Calculated properties

Fm-3m HfC(100) on Fm-3m CaO(100), fit 2 / r2SCAN+rVV10 (remark: this method failed a lab check: work of separation) / W_sep 0.645 J m⁻²
Rh(111) on K-terminated KMgF3(001) / r2SCAN+rVV10 with HSE06 band edges / electron Schottky barrier 5.53 eV
NbO(100)/Au(111) interface, fit 2 / r2SCAN+rVV10 / W_sep 3.16 J m⁻² / shortest nearest-neighbor distance across the interface 2.71 Å / Φ(NbO) − Φ(Au) -2.13 eV
ScAs(100) on a WO3(001) substrate / r2SCAN+rVV10 with HSE06 band edges (remark: this method failed a lab check: a barrier's change between two metals on one substrate) / electron Schottky barrier -0.343 eV / hole Schottky barrier 2.01 eV
Cu3Sn(100)/BaMoO3(111) interface / r2SCAN+rVV10 / W_sep 2.13 J m⁻² / shortest nearest-neighbor distance across the interface 2.59 Å / Φ(Cu3Sn) − Φ(BaMoO3) 0.680 eV
Ca2Sn(100)/Ag2BaSnS4(001) interface / r2SCAN+rVV10 with HSE06 band edges / ΔE_v (Ca2Sn relative to Ag2BaSnS4) 0.957 eV / ΔE_c (Ca2Sn relative to Ag2BaSnS4) 0.0157 eV
Ag(111)/Bi2Se3O10(110) interface / r2SCAN+rVV10 / shortest nearest-neighbor distance across the interface 2.32 Å / interface dipole (ID) 0.0141 eV
rhombohedral GeTe(11-20)/Lu2WO6(001) interface / r2SCAN+rVV10 with HSE06 band edges / ΔE_v (GeTe relative to Lu2WO6) 4.07 eV / ΔE_c (GeTe relative to Lu2WO6) 0.0303 eV
GaSb(001) covered by Al / r2SCAN meta-GGA / interfacial energy per unit area (γ_int) 0.851 J m⁻²
P21/m Bi2In4S9(001) on Fd-3m Si(110), fit 2 / r2SCAN+rVV10 / W_sep 1.67 J m⁻² / shortest nearest-neighbor distance across the interface 2.13 Å / interface dipole (ID) -0.134 eV
P63/mmc InSe(0001) on R-3m Al4C3(0001) / r2SCAN+rVV10 / W_sep 0.325 J m⁻² / shortest nearest-neighbor distance across the interface 3.16 Å / interface dipole (ID) 0.0995 eV
Fe4N(100)/Ba3GeO(010) interface / r2SCAN+rVV10 / shortest nearest-neighbor distance across the interface 1.91 Å / interface dipole (ID) 1.93 eV
HfSiO4(101)/Ca3V2O8(11-2) interface / r2SCAN+rVV10 with HSE06 band edges / ΔE_v (HfSiO4 relative to Ca3V2O8) -0.120 eV / ΔE_c (HfSiO4 relative to Ca3V2O8) 2.17 eV
P63/mmc Ru(0001) on R-3c NaNO3(0001), fit 2 / r2SCAN+rVV10 (remark: this method failed a lab check: work of separation) / W_sep 0.905 J m⁻²
P4/mmm CoPt(100) on Fm-3m Cu(100) / r2SCAN+rVV10 / W_sep 3.68 J m⁻² / shortest nearest-neighbor distance across the interface 2.36 Å / Φ(CoPt) − Φ(Cu) 0.112 eV
Y4AlN3 (P63/mmc) / r2SCAN meta-GGA / ρ_calc 5.05 g/cm3 / ΔE vs. competing phases 86 meV per atom / energy of cohesion 5.82 eV per atom / DOS at E_F 0.25 per eV per atom
I-42m Zr3GeO8(103) on Fddd RuAl2(111) / r2SCAN+rVV10 with HSE06 band edges / ΔE_v (Zr3GeO8 relative to RuAl2) -4.69 eV / ΔE_c (Zr3GeO8 relative to RuAl2) 0.433 eV
TaRu(110)/Mg2PN3(100) interface / r2SCAN+rVV10 / shortest nearest-neighbor distance across the interface 2.06 Å / interface dipole (ID) 2.76 eV
KCl(100)/cubic CdSe(100) interface / r2SCAN+rVV10 / W_sep 0.373 J m⁻² / shortest nearest-neighbor distance across the interface 2.79 Å / interface dipole (ID) -1.21 eV
P4/nmm TmOI(001) on C2/m Ga2O3(100) / r2SCAN+rVV10 with HSE06 band edges (remark: 4f levels left out) / ΔE_v (TmOI relative to Ga2O3) 1.68 eV / ΔE_c (TmOI relative to Ga2O3) 1.52 eV
CaZr2Ir2 (I4/mmm) / r2SCAN meta-GGA / net magnetization 0.00 μ_B/atom
ZnC4O4·2H2O (C2/c) / r2SCAN+rVV10 / net magnetization 0.00 μ_B/atom
P-3m1 SrMg2Bi2(10-11) on Fm-3m PbTe(100) / r2SCAN+rVV10 / W_sep 0.694 J m⁻² / shortest nearest-neighbor distance across the interface 2.84 Å / interface dipole (ID) -0.304 eV
alpha-cristobalite GaPO4 / HSE06 hybrid DFT / minimum direct CB1–CB2 splitting near the CBM (HSE06, up to 5 eV) 2.50 eV
SnSe on HfS3 / r2SCAN+rVV10 with HSE06 band edges (remark: unreliable, as it has next to no gap) / ΔE_c (SnSe relative to HfS3) 1.39 eV
cubic C(111)/trigonal La2O3(0001) interface / r2SCAN+rVV10 / shortest nearest-neighbor distance across the interface 1.46 Å
Au(100)/orthorhombic BaTiO3(100) interface / r2SCAN+rVV10 / shortest nearest-neighbor distance across the interface 2.52 Å / interface dipole (ID) 0.849 eV
YSe(100) on a Cu2CdSnTe4(001) substrate / r2SCAN+rVV10 with HSE06 band edges (remark: this method failed a lab check: a barrier's change between two metals on one substrate) / electron Schottky barrier 0.401 eV / hole Schottky barrier 0.111 eV
cubic TaN(100)/ScRh3(100) interface / r2SCAN+rVV10 / W_sep 3.96 J m⁻² / shortest nearest-neighbor distance across the interface 2.31 Å / Φ(TaN) − Φ(ScRh3) -1.87 eV
R-3 CaPtF6(01-12) on Pca21 HfO2(210) / r2SCAN+rVV10 with HSE06 band edges / ΔE_v (CaPtF6 relative to HfO2) -1.09 eV / ΔE_c (CaPtF6 relative to HfO2) -2.48 eV
Zr0.8Al0.2O1.9/GaN insulator-semiconductor interface / r2SCAN meta-GGA (remark: a learned potential made the glass) / insulator mass density ρ 4.82 g/cm3 / relative permittivity of the insulating film at optical frequencies 4.13
MoP(10-11)/NbB2(10-11) interface / r2SCAN+rVV10 / W_sep 3.66 J m⁻² / shortest nearest-neighbor distance across the interface 2.15 Å / Φ(MoP) − Φ(NbB2) 0.188 eV